Simulation summary

Calculations on an O atom (neighbours Zn at 2.05 Å (which has 4 O), In at 2.13 Å (5 O), In at 2.14 Å (5 O), In at 2.24 Å (5 O)) in a-InGaZnO4 obtained at a quenching rate of 270 K ps⁻¹ (undefected host, quenched structure no. 8) with HSE06 ΔSCF on r2SCAN geometries (remark: not checked against measurements; a learned potential made the glass) yield an oxygen 1s core-level binding energy minus its mean value in the film without defects of 0.79 eV.
With PBEsol ΔSCF on HSE06 geometries, we obtain for an O atom (bonded to 2 Si at 1.63 Å with an angle of 131°; 4.9 Å from the defect's centre; 5.5 Å into the amorphous SiO2 from the interface) at an O vacancy (charge 0; 3.0 Å into the amorphous SiO2 from the interface) in a stack of bilayer of a-SiO2 on top of a-InGaZnO4 (remark: atoms' shifts narrowly missed their lab check; one small model of the interface; includes this model's interface dipole) an O 1s core-level shift with respect to the mean binding energy in the interior of a-InGaZnO4 without the defect of 1.43 eV, a ΔE_init(O 1s) relative to the mean binding energy inside defect-free a-InGaZnO4 of -0.35 eV and a final-state contribution to the O 1s core-level shift relative to the mean line inside defect-free amorphous InGaZnO4 of 1.78 eV.
Calculations on an O atom (bonded to 1 Zn at 1.93 Å, 1 In at 2.08 Å and 1 Hf at 2.13 Å; 1.5 Å into the amorphous InGaZnO4 from the interface) in a stack of amorphous HfO2 on amorphous InGaZnO4 with PBEsol ΔSCF on HSE06 geometries (remark: atoms' shifts narrowly missed their lab check; one small model of the interface) yield an O 1s chemical shift from the average binding energy in the bulk-like region of the amorphous InGaZnO4 of -0.85 eV, an O 1s binding energy shift without final-state screening, measured from the average line inside the amorphous InGaZnO4 of -0.78 eV and a final-state (relaxation) component of the O 1s chemical shift referenced to the mean peak position inside the amorphous InGaZnO4 of -0.07 eV.
Calculations on an O atom (bonded to 2 H, and to Ru of the surface) of intact adsorbed H2O on Ru(0001)-(2×2) with 0.25 ML of O in hcp sites (areal coverage of 0.99 per square nanometer) with RPBE ΔSCF on r2SCAN+rVV10 geometries (remark: not checked against measurements) yield a XPS chemical shift of O 1s vs. O bonded to 2 H in H2O(g) (adsorbate-free surface work function added) of -1.28 eV.
Calculations on an O atom (of a hydroxyl; neighbours Ga at 1.85 Å (which has 4 O), Zn at 2.12 Å (5 O); H at 0.968 Å; 0.97 Å from the defect) at interstitial H (charge +1; as a hydroxyl; nearest metals Ga at 2.4 Å, Zn at 2.5 Å, Zn at 2.8 Å, Zn at 2.9 Å and Zn at 2.9 Å) in a-In–Ga–Zn–O with cation ratio In:Ga:Zn = 1:3:2 with HSE06 ΔSCF on r2SCAN geometries (remark: a learned potential made the glass; without the cell's charged background, about 0.2 eV higher per unit of positive charge) yield an oxygen 1s core-level binding energy minus its mean value in the film without defects of 1.62 eV.
Calculations on an O atom (bonded to C, and to Si and Co of the surface) of intact adsorbed HCHO on pristine CoSi2(111) terminated by a complete Si–Co–Si triple layer (areal coverage of 0.91 per square nanometer) with RPBE ΔSCF on r2SCAN+rVV10 geometries (remark: not checked against measurements) yield an O 1s CLS vs. C-bonded O in gas-phase HCHO (WF of the adsorbate-free surface added) of -2.93 eV.
Calculations on an O atom (in C6H15O3Si; bonded to C and Si; accepting an H bond from O) of the adsorbed product of the step O-H* + Si(OEt)4 → O-Si(OEt)3* + EtOH on amorphous SiO2 bearing 4.1 OH groups per square nanometer (areal coverage of 0.69 per square nanometer) with r2SCAN ΔSCF on r2SCAN+rVV10 geometries (remark: not checked against measurements; one small patch, and a learned potential made the glass; the surface is metastable, as it has a lower form; the product may have lower forms) yield an O 1s core-level shift relative to O bonded to C and Si in gas-phase TEOS of 0.60 eV, an initial-state part of the O 1s shift (relative to O bonded to C and Si in gaseous Si(OEt)4) of 1.27 eV and a final-state (screening) part of the O 1s shift (relative to O bonded to C and Si in gaseous Si(OEt)4) of -0.67 eV.
With PBEsol ΔSCF on HSE06 geometries, we obtain for an O atom (bonded to 1 H at 0.98 Å and 2 Si at 1.74 Å; bonded to the added H; 5.2 Å into the amorphous SiO2 from the interface) at interstitial H (charge +1; 5.1 Å into the amorphous SiO2 from the interface) in a stack of Si(111) with an overlayer of SiO2 (remark: atoms' shifts narrowly missed their lab check; one small model of the interface; a final state kept from drawing electrons into an empty level) a change in the same atom's O 1s binding energy on introducing the defect of 3.99 eV, an O 1s initial-state shift referenced to the same atom without the defect of 3.79 eV and a final-state contribution to the O 1s core-level shift relative to the same atom without the defect of 0.20 eV.
With PBEsol ΔSCF on r2SCAN+rVV10 geometries, we obtain for a surface O atom (bonded to 3 La; 2.8 Å below the surface's top heavy atom; one of 2 alike) of fluorinated hexagonal La2O3(0001), with 15.0 F per nm² (remark: its lab check passed, but had no case like this; one of several forms of this termination; the surface is metastable, as it has a lower form; the substrate's O line converged slowly; a little less sure, as it converged slowly) an E_B(O 1s) − E_B(substrate O 1s) of -0.33 eV.
With r2SCAN ΔSCF, we obtain for an O atom (neighbours Zn at 1.93 Å (which has 4 O), Zn at 2.00 Å (4 O), In at 2.10 Å (5 O), Zn at 2.16 Å (5 O); 2.53 Å from the defect) at an O vacancy (charge +2; the missing O was bonded to 3 In and 2 Zn; nearest metals In at 2.5 Å, In at 2.5 Å, Zn at 2.5 Å, In at 2.6 Å and Zn at 2.7 Å) in non-crystalline In-Zn oxide of metal composition In:Zn = 1:5 (remark: not checked against measurements; a learned potential made the glass; without the cell's charged background, about 0.2 eV higher per unit of positive charge) an oxygen 1s core-level binding energy minus its mean value in the film without defects of 0.25 eV.
With HSE06 ΔSCF on r2SCAN geometries, we obtain for O_i in bixbyite In2O3 (charge 0, atom: O with 1 O at 1.50 Å and 2 In at 2.09 to 2.16 Å, part of the defect) (remark: such values missed their lab check) an O 1s core-level shift (CLS) referenced to the ideal bulk crystal of 1.81 eV.
Calculations on an O atom (neighbours In at 2.05 Å (which has 4 O), In at 2.25 Å (6 O), In at 2.27 Å (6 O), Zn at 2.28 Å (4 O); 1.96 Å from the defect) at an O vacancy (charge +2; the missing O was bonded to 1 In and 3 Zn; nearest metals Zn at 1.9 Å, Zn at 2.1 Å, In at 2.2 Å, Zn at 2.5 Å and Zn at 3.6 Å) in a-In–Ga–Zn–O with cation ratio In:Ga:Zn = 1:1:4 with LAK ΔSCF on r2SCAN geometries (remark: not checked against measurements; a learned potential made the glass; without the cell's charged background, about 0.2 eV higher per unit of positive charge) yield an oxygen 1s core-level binding energy minus its mean value in the film without defects of 0.42 eV.
With PBEsol ΔSCF on r2SCAN+rVV10 geometries, we obtain for an O atom (bonded to H and C, and to Ir of the surface) of intact adsorbed iPrOH on adsorbate-free Ir(111) (areal coverage of 0.98 per square nanometer) (remark: not checked against measurements) a core-level O 1s binding-energy shift (relative to O bonded to H and C in gaseous iPrOH, after adding the adsorbate-free surface's work function) of -0.37 eV.
Calculations on an O atom (bonded to 1 Si at 1.62 Å and 2 Hf at 2.18 to 2.31 Å; 0.1 Å into the amorphous SiO2 from the SiO2/HfO2 interface nearest the channel's lower face) in a stack of HfO2/SiO2 on Si(001) (model 2) with r2SCAN ΔSCF on HSE06 geometries (remark: atoms' shifts narrowly missed their lab check; one small model of the interface) yield an O 1s core-level shift relative to the mean binding energy inside the amorphous SiO2 on the channel's top face of -0.81 eV.